DFT results

Ti8AlC4 (P6_3/mmc), (0001) surface plane by DFT-r2SCAN => work function 4.7 eV